Crystal  Space group  System  Functional  Remark  Formation energy [eV]
trigonal TaNbN2  P321  neutral Ta_Nb center (6-fold site), 36-atom supercell, elemental reference states  r2SCAN+rVV10  -  -0.05
triclinic In2SiO5  P-1  neutral Si_i center, 32-atom supercell, elemental reference states  DFT-PBEsol  -  2.57
hexagonal AuCu6Sn5  P-6m2  neutral v_Cu center (site 2 of 3), 36-atom supercell, elemental reference states  AM05  doubtful: it includes the strain energy of another functional's geometry  0.43
monoclinic PbSnSSe  Cm  neutral S_Pb center (site 1 of 2), 36-atom supercell, elemental reference states  DFT-PBEsol  -  2.08